DFT results

DFT-PBEsol run on Ti₁₀CdIn [No. 12], uniaxial [100] strain of -3%, laterally clamped finished: density of states within about 0.4 eV of the Fermi level = 1.297 states/eV per atom, energy relative to the unstrained cell = 6.984 meV/atom, uniaxial stress, positive in tension = -4.350 GPa
SCAN+rVV10 run on TaCrSiC3 [P3m1] finished: density of states within about 0.2 eV of the Fermi level = 0.324 states/eV per atom, spin polarisation near the Fermi level = -43.12 %, largest spin moment on one atom = 2.318 μB